## a Si vacancy near the interface of SiO2 on Si0.5Ge0.5(001) strained to Si, 7.9 Å into the Si0.5Ge0.5 from interface 1, at a site bonded to 2 Ge + 2 Si
HSE06 results
remark: one site in one model; the defect moves or rebonds away from this site; this method missed its lab check
U_eff = E(q+1) + E(q−1) − 2E(q) at q = -2: 0.53 eV

## Zn_Hf defect near the interface between amorphous HfO2 and the amorphous InGa3Zn2O8 beneath it, 2.5 Å into the amorphous HfO2 from interface 2, at a site bonded to 6 O
HSE06 results
remark: one site in one model; includes a wider rearrangement of the stack; involves a charge at which the stack's own anions bond to each other; this method missed its lab check
U_eff = E(q+1) + E(q−1) − 2E(q) at q = +2: 0.76 eV

## Al vacancy near the interface of pseudomorphic Al0.5Ga0.5N on GaN(0001), 6.0 Å into the Al0.5Ga0.5N from interface 2, the N face, (000-1), of GaN against Al0.5Ga0.5N, at a site bonded to 4 N
TASK results
remark: one site in one model; the same calculation in HSE06 missed its lab check
U_eff = E(q+1) + E(q−1) − 2E(q) at q = -1: 0.47 eV
U_eff = E(q+1) + E(q−1) − 2E(q) at q = -2: 0.28 eV

## O vacancy close to the Si(001)/Si2N2O interface, 1.9 Å into the amorphous Si2N2O from interface 1, at a site bonded to 2 Si
HSE06 results
remark: one site in one model; this method missed its lab check
U_eff = E(q+1) + E(q−1) − 2E(q) at q = +1: -2.55 eV

## Ga vacancy near the SiO2 interface on both polar faces of GaN, 0.6 Å into the GaN from interface 1, the Ga face, (0001), of GaN against SiO2, at a site bonded to 3 N + 1 O
TASK results
remark: one site in one model; includes a wider rearrangement of the stack; the carrier is trapped on other atoms nearby; the same calculation in HSE06 missed its lab check
U_eff = E(q+1) + E(q−1) − 2E(q) at q = +1: 2.67 eV

## carbon substituted for silicon near the interface of SiO2 with the (11-20) face of 4H-SiC, 0.9 Å into the 4H-SiC from interface 1, at a site bonded to 3 C + 1 O
r2SCAN results
remark: one site in one model; the same calculation in HSE06 missed its lab check
U_eff = E(q+1) + E(q−1) − 2E(q) at q = 0: 2.98 eV
U_eff = E(q+1) + E(q−1) − 2E(q) at q = -1: 0.56 eV

## interstitial H near the interface of SiO2 on Si0.75Ge0.25(110) strained to Si, 4.3 Å into the amorphous SiO2 from interface 1, bonded to 1 Si at charge +1, bonded to 1 Si at charge -1
r2SCAN results
remark: one site in one model; its rebonding leaves an atom further out short of a bond; the same calculation in HSE06 missed its lab check
U_eff = E(q+1) + E(q−1) − 2E(q) at q = 0: -2.36 eV

## oxygen vacancy near the HfO2/GaAs(110) interface, 0.8 Å into the amorphous HfO2 from interface 1, the upper (110) face of GaAs against HfO2, at a site bonded to 1 Ga + 2 Hf
HISS results
remark: one site in one model; a lower structure may be missing; the same calculation in HSE06 missed its lab check
U_eff = E(q+1) + E(q−1) − 2E(q) at q = +1: -0.09 eV

## interstitial H near the interfaces of HfO2 on an interfacial SiO2 layer on Si(110), 0.1 Å into the Si from interface 1, the upper (110) face of Si against SiO2, bonded to 1 O at charge +1, bonded to 1 Si at charge -1
TASK results
remark: one site in one model; its rebonding leaves an atom further out short of a bond; its depth differs with its charge; the same calculation in HSE06 missed its lab check
U_eff = E(q+1) + E(q−1) − 2E(q) at q = 0: -0.09 eV